Simulation summary

Within HSE, a neutral Nb vacancy (10-fold site) in a sheet of Nb3Se2 (45-atom cell) is found to have a density of electronic states g(E) within roughly 0.4 eV on either side of the Fermi level of 0.319 states/eV per atom. Within MS-PBEl, Pd5Sc4Y in P4/mmm is found to have a density of electronic states g(E) within roughly 0.4 eV on either side of the Fermi level of 0.599 states/eV per atom. Within GGA-PBEsol, a neutral cobalt vacancy (V_{Co}) (site 2 of 5) in Co10HfLa in Pmmm (24-atom cell) is found to have a density of electronic states g(E) within roughly 0.4 eV on either side of the Fermi level of 1.407 states/eV per atom, an electron spin polarization in an energy window around EF of -61.49 %, a total magnetization of the cell of 24.66 Bohr magnetons and a largest single-site spin moment (m_max) of 1.475 Bohr magnetons. Within HSE, Ge6Y5 in Cmmm is found to have a density of electronic states g(E) within roughly 0.4 eV on either side of the Fermi level of 0.355 states/eV per atom. Within r²SCAN, a gold substitutional on nickel (Au_{Ni}) in L12 GeNi3 (8.33% Au) is found to have a density of electronic states g(E) within roughly 0.4 eV on either side of the Fermi level of 0.523 states/eV per atom. Within GGA-PBEsol, AgCu6Ni in Pm is found to have a density of electronic states g(E) within roughly 0.4 eV on either side of the Fermi level of 0.444 states/eV per atom. Within SOGGA, an arsenic substitutional on tellurium (As_{Te}) (3-fold site) in Cu2HfRb2Te4 in C2/m (8.33% As) is found to have a density of electronic states g(E) within roughly 0.4 eV on either side of the Fermi level of 0.194 states/eV per atom. A boron substitutional on carbon (B_{C}) in C2CaCoFe in I-4m2 (25% B) was studied in r²SCAN, where its density of electronic states g(E) within roughly 0.4 eV on either side of the Fermi level equals 0.370 states/eV per atom. A neutral Ca-on-Zn antisite in SrCaZn2Si2 in P-3m1 (24-atom cell) was studied in r²SCAN (remark: doubtful: the average over energy may be far from the value at the Fermi level itself, and can even change the other way), where its density of electronic states g(E) within roughly 0.4 eV on either side of the Fermi level equals 0.272 states/eV per atom. Ge substituting for Al (site 2 of 3) in Ti4MoAl3 in P4/mmm (1 in 12) was studied in GGA-PBEsol, where its density of electronic states g(E) within roughly 0.4 eV on either side of the Fermi level equals 0.754 states/eV per atom. AuPt6W in P4/mmm was studied in HSE, where its density of electronic states g(E) within roughly 0.4 eV on either side of the Fermi level equals 0.495 states/eV per atom. Cd substituting for Au in Au2ZnGa2 in P63/mmc (1 in 12) was studied in r²SCAN, where its density of electronic states g(E) within roughly 0.4 eV on either side of the Fermi level equals 0.335 states/eV per atom. Neutral platinum on the gold site (Pt_{Au}) in AuPt2Sc3 in P4/mmm (24-atom cell) was studied in r2SCAN+SOC, where its density of electronic states g(E) within roughly 0.4 eV on either side of the Fermi level equals 0.555 states/eV per atom. Within HSE, Mo3Rh in Pm-3n is found to have a density of electronic states g(E) within roughly 0.4 eV on either side of the Fermi level of 0.878 states/eV per atom. Within SG4, a bismuth substitutional on scandium (Bi_{Sc}) (site 2 of 2) in Hf2N6Sc3Zr in C2/m (1 in 12) is found to have a density of electronic states g(E) within roughly 0.4 eV on either side of the Fermi level of 0.239 states/eV per atom. Pd8TaIn7 in Cmmm (middle pair) was studied in GGA-PBEsol, where its density of electronic states g(E) within roughly 0.4 eV on either side of the Fermi level equals 0.434 states/eV per atom. Within LDA, Rh4Si3Sr in P4/mmm is found to have a density of electronic states g(E) within roughly 0.4 eV on either side of the Fermi level of 0.370 states/eV per atom. Within rev-vdW-DF2, Nb4MoCN4 in P3m1 is found to have a density of electronic states g(E) within roughly 0.4 eV on either side of the Fermi level of 0.193 states/eV per atom. Mo10Ta2Ti3W in Pmmm was studied in MS1, where its density of electronic states g(E) within roughly 0.4 eV on either side of the Fermi level equals 0.814 states/eV per atom. ZrSn3Se8 in P-1 was studied in rVV10, where its density of electronic states g(E) within roughly 0.4 eV on either side of the Fermi level equals 0.341 states/eV per atom. Within AM05, NiAl3 (nickel trialuminide) in Pmmm is found to have a density of electronic states g(E) within roughly 0.4 eV on either side of the Fermi level of 0.398 states/eV per atom. Al4Ca in I4/mmm was studied in rVV10, where its density of electronic states g(E) within roughly 0.4 eV on either side of the Fermi level equals 0.342 states/eV per atom. P substituting for N (site 2 of 6) in Nb5V2CN6 in P3m1 (5.56% P) was studied in mBEEF, where its density of electronic states g(E) within roughly 0.4 eV on either side of the Fermi level equals 0.313 states/eV per atom. Ir substituting for Rh in ScTiRh in P4/nmm (1 in 8) was studied in GGA-PBEsol, where its density of electronic states g(E) within roughly 0.4 eV on either side of the Fermi level equals 0.995 states/eV per atom.